Calculations on the reaction GeCl2(g) → GeCl2* (addition to dangling bonds; the Ge atom bridges the two sites) at two bonded surface atoms (bare Si and bare Si) on H-covered Si(110) surface, apart from the reacting sites (A = 1.25 nm² per surface cell) with r2SCAN+rVV10 yield a zero-point vibrational contribution to the activation energy out of the adsorbed precursor state of 0.00 eV, a ZPE correction to the apparent activation barrier, measured from the separated reactants of 0.02 eV and a change in zero-point energy from the separated reactants to the product of 0.06 eV.
With r2SCAN+rVV10, we obtain for the etch step (*O)3Si(OH) + HF(g) + HF(g) → (*O)2SiF(OH) + *OH + HF(g) (HF breaking the Si-O back bond, with a second HF as the proton's relay) on OH-terminated a-SiO₂, 4.1 OH/nm² (four-coordinate silicon site, initial bond distances to oxygen 1.59, 1.61, 1.64 and 1.65 Å, 1.45 nm² cell) (remark: one patch of a glass that a learned potential made; one site of one small amorphous model; the saddle covers only part of the step; the surface is metastable, as it has a lower form) a ZPE correction to Ea (from the adsorbed state) of -0.09 eV and a zero-point vibrational energy correction to the TS energy, with separated reactants as the zero of energy of 0.07 eV.
With r2SCAN+rVV10, we obtain for the reaction BCl2* → BCl* + Cl* (decomposition of an adsorbed fragment; the group's Cl moves to a surface Si atom that is two bonds from its site, and its B atom bonds to a surface Ge atom that is two bonds from its site) at the two atoms of one dimer (Si-BCl2 and Si-Cl) on otherwise clean Si₀.₅Ge₀.₅(001)(2×1) of an unrelaxed epilayer lattice-locked to silicon, −2.0% biaxial strain (A = 2.36 nm² per surface cell) (remark: one random arrangement of the alloy) a ΔE_ZPE for the forward barrier, measured from the beginning of the path of -0.02 eV.